Calculated properties

We ran r2SCAN on Co6AlSi (space group P4/mmm) (species: Si) and found that its energy released on reacting with solid Si is 0.96 eV per Si atom and its relative mass increase Δm/m$_{0}$ for the first Si uptake step is 9.2 %.